Calculated properties

Formula; Symmetry; Case; Method; Electron affinity [eV]
monoclinic CdMgSeTe (010); Cc, #9; 17.6 Å slab; TM; 3.83
monoclinic GaZnAgS3 (010); Cm, #8; 3.8 Å slab; r2SCAN; 3.39